DFT results

Compound; System; Functional; Remark; Result
amorphous InGaZnO_x (In/Ga/Zn molar ratio 10/1/1); In atom (bonded to 6 O at 2.08 to 2.33 Å), quenched structure 1, no defects; r2SCAN with semicore states; "such values missed their lab check, which had only other elements; a learned potential made the glass"; ¹¹⁵In NQCC (C_Q) -255 MHz
amorphous Ga2O3; "Ga atom (with a share of the trapped electrons; neighbours O at 1.88, 1.98 and 2.04 Å; nearest metal Ga at 2.63 Å; 1.52 Å from the defect) at an O vacancy (charge 0; the missing O was bonded to 3 Ga; nearest metals Ga at 1.5 Å, Ga at 1.6 Å, Ga at 2.5 Å, Ga at 3.3 Å and Ga at 3.3 Å)"; HSE06 ΔSCF on r2SCAN geometries; "not checked against measurements; a learned potential made the glass"; Ga 2p core-level shift (CLS) from the mean Ga binding energy in the pristine film -0.44 eV